Simulation summary

AlZnMn$_2$(110) surface in P4/mmm, tetragonal, film thickness 7.7 Å; GGA-PBEsol; density of states within about 0.2 eV of the Fermi energy: 0.852 states/eV per atom; spin polarization around the Fermi energy: -26.91 %; largest atomic spin magnetic moment: 3.026 Bohr magnetons
Ti$_3$Te$_2$SSe$_3$, sheet; GGA-PBE (remark: doubtful: it includes the strain energy of another functional's geometry); ΔE$_{mix}$ vs. isostructural 2D TiSSe and 2D TiTeSe: 10.43 meV per atom
ordered W$_{0.75}$Mo$_{0.25}$Si$_2$(010) surface in Immm, orthorhombic, film thickness 7.8 Å; GGA-PBEsol; surface energy γ: 2.71 J m⁻²
MoSnSi in P3212; GGA-PBEsol; lattice parameter a: 4.905 Å; c-axis length: 7.003 Å; crystallographic density D$_x$: 8.286 g/cm³; ⟨d$_{NN}$⟩: 2.716 Å; shortest interatomic distance: 2.704 Å
Bi$_5$SbTe$_9$, neutral Te vacancy defect (Vac$_{\mathrm{Te}}$) (site 5 of 9) in a sheet, 30-atom host supercell; HSE06@PBE; E$_{vac}$ − E$_{CBM}$: 4.18 eV
AlCo(001) surface in C2/m, monoclinic, film thickness 15.5 Å; PET-OMat-S (machine-learned potential); surface energy γ: 1.86 J m⁻²
NaH in Fm-3m, (110) surface, 10.2 Å film; GGA-PBEsol; E$_{vac}$ − E$_{VBM}$: 4.12 eV
ordered Ge$_{0.5}$Si$_{0.5}$C in P-6m2, hexagonal, substitutional Bi on the Ge site (Bi$_{\mathrm{Ge}}$), 1/9 substitution; PBEsol+D3(BJ); computed widest DOS gap near the Fermi level E$_F$: 0.863 eV; computed energy gap between occupied and unoccupied states: 0.000 eV
TaSiC$_2$ in P3m1, trigonal, substitutional vanadium on the Si site, 1/9 substitution; PET-MAD-S 1.6 (machine-learned potential); ΔE$_{sub}$: -0.25 eV
ordered Al$_{0.25}$In$_{0.75}$As in P-43m, cubic, substitutional Cd on the Al site (Cd$_{\mathrm{Al}}$), 1/4 substitution; DFT-LDA (remark: doubtful: it includes the strain energy of another functional's geometry); ΔE$_{sub}$: 1.39 eV
SnTiS$_2$Se$_2$ in P2/m, monoclinic, sheet, 2 layers thick; PBE+D3(BJ); vacuum work function: 5.89 eV
cristobalite-type BAsO4 in I-4, (100) surface, 6.9 Å film; PBE0@PBE; computed direct band gap: 6.270 eV
AlIn$_2$N$_2$P in Cm, monoclinic, neutral In vacancy defect (Vac$_{\mathrm{In}}$) (site 3 of 4), 36-atom host supercell; r2SCAN meta-GGA (remark: doubtful); total spin magnetic moment of the cell: 0.332 Bohr magnetons; largest atomic spin magnetic moment: 0.102 Bohr magnetons
CsSbO3 in Pm-3m, W substituting for Sb, 1 in 8; WC; computed energy gap between occupied and unoccupied states: 0.000 eV
Zn$_2$GeS$_4$(101) surface in I-42m, tetragonal, film thickness 14.0 Å; DFT-LDA; surface energy γ: 0.50 J m⁻²
Cd4As2S in P3m1, (11-20) surface, 8.9 Å film; PET-OMat-S (machine-learned potential); surface energy γ: 0.15 J m⁻²